Simulation summary

Formula, Case, Theory, Remark, C_Q(¹⁷O) [MHz]
melt-quenched amorphous InGaZnO4 (quench rate 3 K/ps), "O atom (bonded to 1 In, 1 Ga and 1 Zn; 3.04 Å from the defect) at an O vacancy (charge 0; the missing O was bonded to 1 In, 1 Ga and 2 Zn; nearest metals Ga at 1.6 Å, Zn at 1.9 Å, Zn at 2.5 Å, In at 2.5 Å and Ga at 3.5 Å)", HSE06 on r2SCAN geometries, such values missed their lab check; a learned potential made the glass, 5.87